At the DFT (r2SCAN) level, the (100) surface of F₆HgPb₂ (Immm, No. 71) (film 8.2 angstroms in thickness) shows an ionization energy of 6.73 eV.

At the DFT (r2SCAN) level, the (010) surface of BaRb₂Se₄Sn₂ (C2/m, No. 12) (film 8.5 angstroms in thickness) shows an ionization energy of 3.95 eV.

According to DFT (LDA), the (110) surface of CaBiO2I (Cmcm) (20.9 Å film) has an ionization energy of 5.67 eV.

At the DFT (r2SCAN) level, the (100) surface of Ga₂In₂S₅Se (C2, No. 5) (film 9.3 angstroms in thickness) (remark: doubtful: the cells may differ in a second way, such as a distortion that only some of them made, so their differences needn't come from the stated change) shows an ionization energy of 6.48 eV.

According to DFT (r2SCAN), the (010) surface of Cd₂Mg₂S₅Zn (Cm, No. 8) (film 4.0 angstroms in thickness) has an ionization energy of 6.57 eV.

According to r2SCAN+D3(BJ), the (010) surface of AgBiSe₃Sr (P2₁/m, No. 11) (film 10.4 angstroms in thickness) has an ionization energy of 5.57 eV.

At the SG4 level, a (11-20) film of Cs2KI3 (about 10 Å thick ({110} on the underlying cubic axes), with Tl for the outermost Cs) shows an ionization energy of 5.41 eV.

At the TM level, a neutral Po vacancy in a sheet of RhPoBr (36-atom cell) (remark: doubtful) shows an ionization energy of 4.81 eV.